DFT results

PBEsol run on Hf₆CuZn₅ (C2/m), Au at the Zn position (site 1 of 3), 1 of 10 replaced finished: density of states within about 0.4 eV of the Fermi energy = 0.671 states/eV per atom